ScAgTe$_2$ (P$\bar{3}$m1) by r2SCAN+rVV10, Reuss's bound at 300 K → Reuss bulk modulus at 300 K by r2SCAN with dispersion forces 55.7 GPa
MgTe2 (Pnnm) by r2SCAN → density 5.07 g/cm³, energy above competing phases 40 meV/atom, cohesive energy 2.76 eV/atom
CuGd$_3$O$_6$ (P$\bar{1}$), (110) facet by r2SCAN+U → surface energy 1.08 J/m2
TaReB (Pmma), (201) surface by r2SCAN → surface energy 3.63 J/m2
Zn2SiO4 (Pc) by r2SCAN → largest coupling of a longitudinal thickness vibration 6.6 %, largest longitudinal piezoelectric strain coefficient 7.5 pC/N, largest longitudinal piezoelectric stress coefficient 0.77 C/m², largest transverse coefficient e31,f of a clamped film 0.66 C/m², largest longitudinal piezoelectric voltage coefficient 114.8 mV m/N, largest harvesting figure e31,f²/ε 7.1 GPa
PtGeTe (Pca2$_1$) by Boltzmann transport in two models of scattering (r2SCAN's bands fitted to HSE06's, with spin-orbit coupling) → two-signed Seebeck coefficient at 600 K 0.0 μV/K
Hf$_2$SiN$_4$ (Fd$\bar{3}$m) by r2SCAN → volume 11.5 Å³/atom
BeTe (P6$_3$mc), (11$\bar{2}$0) facet by r2SCAN → surface energy 0.43 J/m2
MoWO$_4$ (Cmmm) by r2SCAN+U → net magnetic moment 0.67 μB/atom
SrIn2P2 (P63/mmc) by HSE06 → computed least direct gap 0.94 eV
WAs$_2$ (C2/m), treated as non-magnetic by HSE06 → volume 16.7 Å³/atom
PdBa$_4$Sb$_2$ (I$\bar{4}$2d) by r2SCAN+rVV10 → net magnetic moment 0.00 μB/atom